According to r²SCAN+rVV10, a Cl atom (bonded to Ti of the surface; one of 2 alike) of reacted SOCl2 (split into OS (on Ti) and 2 × Cl (on Ti)) on clean TiN(100) surface (adsorbed at a surface density of 0.86 × 10¹⁴ per cm²) (remark: other products may be lower) has a bond length Cl-Ti (to the surface) of 2.29 Å and a height above the adsorbate-free surface's top heavy atom of 2.4 Å.